SCAN run on cubic molybdenum trichloride (space group Pm-3m), pressure: 1.5 GPa finished: electronic DOS in a window of about ±0.2 eV centered on the Fermi energy = 1.097 states/eV per atom, mean Fermi velocity ⟨v_F⟩ = 3.748 10⁵ m/s
BLYP run on monoclinic Pt₂AgNiSi₄ (space group Pm), +3% biaxial strain parallel to (001) finished: electronic DOS in a window of about ±0.2 eV centered on the Fermi energy = 0.320 states/eV per atom
MS0 run on rhombohedral Co₆Al (space group R-3), pressure: 6 GPa finished: electronic DOS in a window of about ±0.2 eV centered on the Fermi energy = 0.766 states/eV per atom, degree of spin polarisation around E_F = -59.55 %, largest local magnetic moment (spin contribution) = 1.805 μ_B
r2SCAN meta-GGA run on cubic Mn₆PtPd (space group Fm-3m) finished: electronic DOS in a window of about ±0.2 eV centered on the Fermi energy = 0.765 states/eV per atom, degree of spin polarisation around E_F = -54.37 %, largest local magnetic moment (spin contribution) = 3.844 μ_B
HSE06 hybrid DFT run on tetragonal PdPtLiZn (space group I4/mmm) finished: electronic DOS in a window of about ±0.2 eV centered on the Fermi energy = 0.167 states/eV per atom, modulus of rigidity (Hill average) = 58.40 GPa, modulus of elasticity (Hill average) = 151.3 GPa, C11 = 210.2 GPa, C12 = 58.84 GPa, C13 = 93.98 GPa
optB88-vdW run on monoclinic Ir₃AgCu₄ (space group Cm) finished: electronic DOS in a window of about ±0.2 eV centered on the Fermi energy = 1.052 states/eV per atom
LDA (VWN) run on HfTa4C3N (space group Cm), -0.5% uniaxial strain along [100] finished: electronic DOS in a window of about ±0.2 eV centered on the Fermi energy = 0.433 states/eV per atom
v2-sregTM run on orthorhombic HfPb₂ (space group Cmcm) (remark: doubtful) finished: electronic DOS in a window of about ±0.2 eV centered on the Fermi energy = 0.395 states/eV per atom
r2SCAN meta-GGA run on WMoN2 (space group P-6m2) finished: electronic DOS in a window of about ±0.2 eV centered on the Fermi energy = 0.516 states/eV per atom, mean Fermi velocity ⟨v_F⟩ = 6.359 10⁵ m/s, modulus of rigidity (Hill average) = 166.9 GPa, modulus of elasticity (Hill average) = 436.2 GPa, C11 = 652.3 GPa, C12 = 192.0 GPa
BEEF-vdW run on LaCuO3 (space group R-3c), -3% uniaxial strain along [0001] finished: electronic DOS in a window of about ±0.2 eV centered on the Fermi energy = 0.306 states/eV per atom, energy difference ΔE with respect to the unstrained lattice = 6.508 meV atom⁻¹, uniaxial tensile stress (negative in compression) = -5.530 GPa
DFT (PBEsol) run on hexagonal Na₂Cd₂GeSn (space group P-6m2), at the lattice parameters of Na₂Zn₂GeSn finished: electronic DOS in a window of about ±0.2 eV centered on the Fermi energy = 0.301 states/eV per atom
vdW-DF-cx run on Cu3BiSe4 (space group I-42m) finished: electronic DOS in a window of about ±0.2 eV centered on the Fermi energy = 0.608 states/eV per atom
HSE06 hybrid DFT run on tetragonal Ni₅GaAs (space group P4/mmm), at the lattice parameters of Ni₅MgAs finished: electronic DOS in a window of about ±0.2 eV centered on the Fermi energy = 0.114 states/eV per atom
mTASK run on gamma''-NbNi₃ finished: electronic DOS in a window of about ±0.2 eV centered on the Fermi energy = 0.364 states/eV per atom, mean Fermi velocity ⟨v_F⟩ = 4.568 10⁵ m/s
HSE06 hybrid DFT run on orthorhombic Pb₃SeTe₂ (space group Cmmm), pressure: 4 GPa finished: electronic DOS in a window of about ±0.2 eV centered on the Fermi energy = 0.305 states/eV per atom
r2SCAN meta-GGA run on monoclinic ordered Sb₃Te₀.₅Se₁.₅ (space group Pm), +2.4% biaxial strain parallel to (100) finished: electronic DOS in a window of about ±0.2 eV centered on the Fermi energy = 0.382 states/eV per atom, energy difference ΔE with respect to the unstrained lattice = 6.177 meV atom⁻¹, average in-plane stress (σ_xx + σ_yy)/2 (tensile > 0) = 1.395 GPa